{"compound": "γ-copper iodide", "system": "F_i^{×}, 32-atom cell, Cu-rich growth conditions", "method": "DFT (LDA)", "formation enthalpy [eV]": -2.5}
{"compound": "TiGeO4", "space_group": "Cmmm", "system": "Pd substituting for Ge, 1 in 4", "method": "DFT-PBEsol", "substitution energy E_sub [eV]": 3.9}
{"compound": "ordered Mg3Sb1.5As0.5", "space_group": "R-3m", "method": "PET-OMat-S (machine-learned potential)", "Debye temperature (elastic) [K]": 271.3}
{"compound": "trirutile magnesium tantalate", "system": "(001) facet, t_film = 4.6 Å", "method": "DFT-PBE", "conduction band minimum below the vacuum level [eV]": 5.6}
{"compound": "ordered InSe0.5S0.5", "space_group": "R3m", "system": "sheet, 2-layer-thick film", "method": "DFT (LDA)", "remark": "doubtful", "conduction band minimum below the vacuum level [eV]": 5.2}
{"compound": "TlSe-type TlInS2", "space_group": "I4/mcm", "method": "HSE06@PBE", "computed E_g [eV]": 1.4, "lab value": "TlInS2 (C2/c): band gap = 2.2 eV (indirect)"}
{"compound": "Mg2CdZnO4", "space_group": "R3m", "system": "(11-20) facet, t_film = 4.7 Å", "method": "DFT-PBE", "ionisation energy [eV]": 5.3}
{"compound": "In2GaAs2Sb", "space_group": "P3m1", "system": "neutral As-on-Ga antisite, 24-atom cell", "method": "DFT-PBEsol", "remark": "doubtful", "electronic DOS in a window of about ±0.4 eV centered on the Fermi energy [states/eV per atom]": 0.127}
{"compound": "Ge4SSeTe2", "space_group": "Pm", "system": "sheet, layer number N = 1", "method": "HSE06@PBE", "remark": "doubtful", "conduction band minimum below the vacuum level [eV]": 3.6}
{"compound": "HfTiSi4", "space_group": "F222", "system": "(110) surface, 8.5 Å film", "method": "DFT-PBEsol", "surface energy per unit area [J m⁻²]": 2.4}
{"compound": "GaVC2", "space_group": "R3m", "system": "(11-20) facet, t_film = 9.9 Å", "method": "DFT (LDA)", "conduction band minimum below the vacuum level [eV]": 4.2}
{"compound": "LiCdPtSn", "space_group": "F-43m", "system": "(110) surface, 4.6 Å film", "method": "WC", "remark": "doubtful: it includes the strain energy of another functional's geometry", "surface energy per unit area [J m⁻²]": 0.8}
{"compound": "TaVO5", "space_group": "Pnma", "system": "W_V, 1 out of 4", "method": "DFT-HSE06", "computed largest spacing between adjacent energy levels near the Fermi level [eV]": 3.202, "computed highest occupied to lowest unoccupied eigenvalue gap [eV]": 0.000}
{"compound": "KMgBi", "space_group": "P4/nmm", "system": "(100) facet, t_film = 7.3 Å", "method": "BLYP", "surface energy per unit area [J m⁻²]": 0.3}
{"compound": "ordered Si0.5Ge0.25Sn0.25", "space_group": "P-4m2", "system": "Pb_Sn, 12.5% Pb doping, +2.4% biaxial strain in the (001) plane", "method": "DFT-HSE06", "computed largest spacing between adjacent energy levels near the Fermi level [eV]": 0.577, "computed highest occupied to lowest unoccupied eigenvalue gap [eV]": 0.577}
{"compound": "Hg2Mg5ZnS4Te4", "space_group": "P1", "method": "TPSS", "remark": "doubtful: it includes the strain energy of another functional's geometry", "mixing energy relative to HgZn3S2Te2 and HgMg3S2Te2 in the Cm structure [meV per atom]": 15.13}
{"compound": "Mg2ZnO3", "space_group": "C2/m", "system": "Zn_Mg^{×}, -1% biaxial strain in the (11-20) plane (cubic {110}), 24-atom supercell, referenced to the pure elements", "method": "PBE+D3(BJ)", "remark": "doubtful: it includes the strain energy of another functional's geometry", "formation enthalpy [eV]": 3.0}
{"compound": "NaLiAl2O4", "space_group": "C2/m", "system": "(010) surface, 7.1 Å film", "method": "HSE06@PBE", "computed E_g [eV]": 4.8}
{"compound": "ordered In0.5Ga0.5P", "space_group": "P3m1", "system": "(11-20) facet, t_film = 6.1 Å", "method": "DFT-PBEsol", "conduction band minimum below the vacuum level [eV]": 4.4}
{"compound": "YScNb2O8", "space_group": "P2", "method": "DFT-r2SCAN", "Nb–neighbour distance averaged over the 6 closest atoms [Å]": 2.016}
{"compound": "rock-salt lead telluride", "system": "(110) facet, t_film = 18.2 Å", "method": "r2SCAN+rVV10", "remark": "doubtful: it includes the strain energy of another functional's geometry", "surface energy per unit area [J m⁻²]": 0.5}
{"compound": "TaNbCN", "space_group": "R3m", "system": "Ti_Nb, 1 out of 7", "method": "DFT-PBE", "substitution energy E_sub [eV]": -1.1}
{"compound": "NbAl", "space_group": "Cmmm", "method": "DFT-PBEsol", "computed E_g [eV]": 0.0}
{"compound": "Sn2CGe", "space_group": "P3m1", "system": "(11-20) facet, t_film = 3.9 Å", "method": "DFT-PBE", "ionisation energy [eV]": 4.2}
{"compound": "wurtzite aluminum arsenide", "space_group": "P6_3mc", "method": "DFT-PBEsol", "polycrystalline shear modulus in the Voigt-Reuss-Hill approximation [GPa]": 37.84, "polycrystalline Young's modulus (Hill) [GPa]": 96.67, "elastic constant C11 [GPa]": 128.1, "elastic constant C12 [GPa]": 50.60, "elastic constant C13 [GPa]": 36.83, "elastic constant C33 [GPa]": 146.6, "lab value": "AlAs (F-43m): shear modulus = 42.4 GPa, Young's modulus = 116 GPa"}
{"compound": "Ga2AlP2As", "space_group": "Cm", "system": "(010) facet, t_film = 7.8 Å", "method": "DFT-HSE06", "computed min. direct gap [eV]": 2.108}
{"compound": "ordered Ge0.5Si2.5N4", "space_group": "Pm", "system": "V_N^{×} (site 8 of 8), 28 atoms per supercell", "method": "DFT-PBEsol", "computed highest occupied to lowest unoccupied eigenvalue gap [eV]": 0.000}
{"compound": "MgMnS2", "space_group": "Cm", "system": "(010) facet, t_film = 5.5 Å", "method": "DFT-PBE", "remark": "not the ground state", "magnetization M [μ_B/atom]": 1.2}
{"compound": "WGeSi", "space_group": "I4mm", "system": "vanadium-on-tungsten substitution, 1 out of 9", "method": "PET-MAD-S 1.6 (machine-learned potential)", "substitution energy E_sub [eV]": -0.5}
{"compound": "Cu3Au-type HfRh3", "system": "Mo_Hf, 1 out of 8", "method": "DFT-PBE", "unit cell dimension a [Å]": 3.928, "avg. dopant–NN distance (12 neighbors) [Å]": 2.728, "change in average atomic volume [%]": -0.894}
{"compound": "TaInSe2", "space_group": "P-6m2", "system": "(11-20) facet, t_film = 10.2 Å", "method": "DFT-PBEsol", "E_vac − E_F [eV]": 4.2}
{"compound": "TiFeO3", "space_group": "R3c", "system": "Ni_Fe, 1 out of 8", "method": "DFT-PBE", "substitution energy E_sub [eV]": 0.6}